At the DFT-r2SCAN level, rhombohedral RbWCl₆ (R-3m) shows a density of states within about 0.2 eV of the Fermi level of 1.325 states/eV per atom.

According to HISS+SOC, a (11-20) slab of rhombohedral Ta₂VC₂ (R-3m) (7.7 Å film) has a density of states within about 0.2 eV of the Fermi level of 0.349 states/eV per atom.

According to DFT-r2SCAN, tetragonal PtCu (I4₁/amd) has a density of states within about 0.2 eV of the Fermi level of 0.768 states/eV per atom and a mean Fermi velocity of 2.806 10⁵ m/s.

According to DFT-r2SCAN, a (11-20) slab of rhombohedral Ti₂Mo₃ (R-3m) (11.0 Å film) has a density of states within about 0.2 eV of the Fermi level of 1.003 states/eV per atom.

According to DFT-PBEsol, the (110) surface of ZrNb2Mo (P4/mmm) (4.6 Å film) has a density of states within about 0.2 eV of the Fermi level of 1.414 states/eV per atom.

At the DFT-r2SCAN level, Ti2NbZn (I4/mmm) shows a density of states within about 0.2 eV of the Fermi level of 0.999 states/eV per atom and a mean Fermi velocity of 2.916 10⁵ m/s.

According to WC, monoclinic MgIn₂ (Cm) has a density of states within about 0.2 eV of the Fermi level of 0.432 states/eV per atom.

At the DFT-r2SCAN level, a (110) slab of cubic ErTl (Pm-3m) (5.3 Å film) (remark: doubtful) shows a density of states within about 0.2 eV of the Fermi level of 3.137 states/eV per atom.